We ran RPBE on r2SCAN geometries on Al on Cu's site in amorphous Cu50Zr50 (mean over sites) (remark: not checked against measurements; a learned potential made the glass; some hops end in hardly any well; only 2 sites gave a value; sites were chosen for an easy hop of the host's atom) and found that its energy barrier for hopping into an adjacent Cu vacancy is 1.43 eV.

We ran RPBE on r2SCAN geometries on Na substituting for Cu in amorphous Cu50Ta50 (avg. over sites) (remark: not checked against measurements; a learned potential made the glass; only 1 site gave a value; sites were chosen for an easy hop of the host's atom) and found that its energy barrier for hopping into an adjacent Cu vacancy is 0.37 eV.

When Rh on Cu's site in amorphous Cu50Zr50 (mean over sites) is calculated with DFT-r2SCAN (remark: not checked against measurements; a learned potential made the glass; some hops end in hardly any well; sites were chosen for an easy hop of the host's atom), the energy barrier for hopping into an adjacent Cu vacancy is 0.86 eV.

We ran PBEsol on r2SCAN geometries on Ag substituting for Cu in amorphous Cu50Zr50 (avg. over sites) (remark: not checked against measurements; a learned potential made the glass; only 1 site gave a value; sites were chosen for an easy hop of the host's atom) and found that its energy barrier for hopping into an adjacent Cu vacancy is 1.54 eV.